{"formula": "(001) GdFeO3-type BiRhO3 surface", "xc": "r2SCAN meta-GGA", "surface energy [J/m2]": 1.09}
{"formula": "Ca15Zn4BeO20", "sg": "P1", "xc": "r2SCANh", "density [g/cm³]": 3.82, "energy above competing phases [meV/atom]": 96}
{"formula": "Na3In2(PO4)3", "sg": "C2/c", "xc": "r2SCAN meta-GGA", "volume [Å³/atom]": 12.0}
{"formula": "BaMn3Co8Sn3Sb2", "sg": "P4/mmm", "xc": "r2SCAN meta-GGA", "magnetic moment [μB/atom]": 0.00}
{"formula": "ZrCu4Si2", "sg": "P42/mnm", "xc": "r2SCAN meta-GGA", "bulk modulus [GPa]": 157}
{"formula": "Ni2RhCu", "sg": "P4/mmm", "xc": "r2SCAN meta-GGA", "remark": "the magnetic order is undecided", "magnetic moment [μB/atom]": 0.57}
{"formula": "ZnSnClF3", "sg": "R3m", "xc": "r2SCAN+rVV10", "calculated least direct gap [eV]": 4.59}
{"formula": "Al35NbN36", "sg": "P3m1", "xc": "r2SCAN meta-GGA", "formation energy [eV/atom]": -1.57}
{"formula": "KLaTe2", "sg": "R-3m", "xc": "r2SCAN+rVV10", "energy above competing phases [meV/atom]": -90}
{"formula": "(010) KCuHfSe3 surface", "sg": "Cmcm", "xc": "r2SCAN meta-GGA", "surface energy [J/m2]": 0.30}
{"formula": "Ti4Be2C5", "sg": "P-3m1", "xc": "r2SCAN meta-GGA", "formation energy [eV/atom]": -0.79}
{"formula": "(001) MgRuRhIrGeSi surface", "sg": "Pnma", "xc": "r2SCAN meta-GGA", "work function [eV]": 4.45}
{"formula": "(010) Ta3Be2Si surface", "sg": "Pnma", "xc": "r2SCAN meta-GGA", "surface energy [J/m2]": 3.01}
{"formula": "La2NiRuGe2", "sg": "P-4m2", "xc": "r2SCAN meta-GGA", "volume [Å³/atom]": 21.5}
{"formula": "(001) Co2NiSn3 surface", "sg": "Cmmm", "xc": "r2SCAN meta-GGA", "remark": "on the Co2NiSn side of (001), nearest to Co", "barrier to splitting adsorbed H2S in r2SCAN [eV]": 0.11, "transition-state energy for splitting H2S in r2SCAN [eV]": -0.34}
{"formula": "(111) vacancy-ordered double perovskite rubidium hexaiodoplatinate surface", "case": "against: TiO2", "xc": "band alignment (HSE06, as a correction to r2SCAN+rVV10)", "remark": "about 0.6 eV more on a face of like energy", "barrier for holes from rutile TiO2 by HSE06 [eV]": -2.39, "limiting barrier from rutile TiO2 by HSE06 [eV]": -2.39}
{"formula": "(110) Cs3TeF surface", "sg": "Pm-3m", "xc": "band alignment in G0W0 (on r2SCAN's bands)", "ionisation energy by G0W0 at the most stable face [eV]": 3.44, "electron affinity by G0W0 [eV]": -0.74}
{"formula": "Ba13Au14Sb14", "sg": "P-3", "xc": "r2SCAN meta-GGA", "formation energy [eV/atom]": -1.01}
{"formula": "Mg4CdO5", "sg": "C2/m", "xc": "r2SCAN meta-GGA", "formation energy [eV/atom]": -2.57}
{"formula": "PbSn9O20", "sg": "Cmmm", "xc": "r2SCAN+rVV10", "bulk modulus [GPa]": 206}
{"formula": "Ba16Ga6O", "sg": "C2", "xc": "r2SCAN meta-GGA", "density [g/cm³]": 4.48, "energy above competing phases [meV/atom]": 23, "cohesive energy [eV/atom]": 2.76, "states at Fermi level [per eV per atom]": 0.59}
{"formula": "gallium arsenide", "sg": "Pnma", "measured": "GaAs (zincblende, F-43m): band gap = 1.4 eV", "xc": "HSE06 hybrid DFT", "calculated band gap [eV]": 0.88}
{"formula": "MgTi3V2Si2O16", "sg": "C2/m", "xc": "GGA-PBEsol", "formation energy [eV/atom]": -2.75}
{"formula": "Hf5Sn2B8", "sg": "P-6m2", "xc": "GGA-PBEsol", "density [g/cm³]": 10.97, "energy above competing phases [meV/atom]": 29, "states at Fermi level [per eV per atom]": 0.13}